According to rev-vdW-DF2, C2H5 adsorbed on Ru(10-11) has a shortest bond from adsorbate C to surface Ru of 2.17 Å, a shortest bond from adsorbate H to surface Ru of 1.93 Å, a longest C-H bond length within the adsorbate of 1.17 Å and a C-C bond length within the adsorbate of 1.54 Å.
At the vdW-DF2 level, trifluoroacetylacetone (enol) adsorbed on bare RuAl(110) (non-dissociative adsorption, θ = 1.00 nm⁻²) shows a shortest bond from adsorbate C to surface Ru of 2.20 Å.